crystal  space group  system  functional  remark  result  experiment
Ga3InS2Se2  P3m1, No. 156  under an applied pressure of 6 GPa  PBE+D3(BJ)  doubtful  mean electronic dielectric constant ε_∞ 8.339; n_∞ (orientational average) 2.888  -
B1 ClTl  -  -  PBEsol  -  mean electronic dielectric constant ε_∞ 4.666; n_∞ (orientational average) 2.160; birefringence n_∥ − n_⊥ relative to the optic axis 0.000  ClTl (Pm-3m): electronic permittivity 5.1 (square of refractive index), refractive index 2.22
AlN  F-43m  -  LDA  -  mean electronic dielectric constant ε_∞ 4.545; n_∞ (orientational average) 2.132; birefringence n_∥ − n_⊥ relative to the optic axis 0.000  electronic permittivity 4.2 (zinc blende); AlN (P63mc): refractive index 2.1
rock-salt PbTe  Fm-3m, No. 225  -1% [001] uniaxial strain  PBE  doubtful  mean electronic dielectric constant ε_∞ 26.69; n_∞ (orientational average) 5.166  unstrained PbTe (Fm-3m): electronic permittivity 33 (approximate value), refractive index 5.5 (infrared)
BrK  F-43m, No. 216  -  BLYP  -  mean electronic dielectric constant ε_∞ 1.992; n_∞ (orientational average) 1.411; birefringence n_∥ − n_⊥ relative to the optic axis 0.000  BrK (Fm-3m): refractive index 1.537 (long-wavelength limit, n infinity); BrK (NaCl structure, Fm-3m): electronic permittivity 2.33 (square of refractive index)
LiBiO3  R-3c  -  PBEsol  doubtful  mean electronic dielectric constant ε_∞ 6.870; n_∞ (orientational average) 2.621  -
C8Si5Zr3  P3m1, No. 156  -  PBE  doubtful  mean electronic dielectric constant ε_∞ 13.10; n_∞ (orientational average) 3.620  -
Mg4O8SiTi  F-43m, No. 216  -  PBE  -  mean electronic dielectric constant ε_∞ 3.449; n_∞ (orientational average) 1.857; birefringence n_∥ − n_⊥ relative to the optic axis 0.000  -